Rb4Au2O(010) (C2/m), 8.7 Å thin film | r2SCAN | EA 1.34 eV
ScSbS3 (C2/m) | rev-vdW-DF2 | harmonic average of the effective mass of holes over crystal directions 0.872 mₑ
CuBSSe (I212121), neutral Cu vacancy, 32-atom cell, from the pure elements | HSE06 (remark: doubtful: it includes the strain energy of another functional's geometry) | formation energy E_f 1.18 eV
PtAu3 (R-3m), (11-20) surface, 5.7 Å film | PBEsol | specific surface energy 1.53 J/m²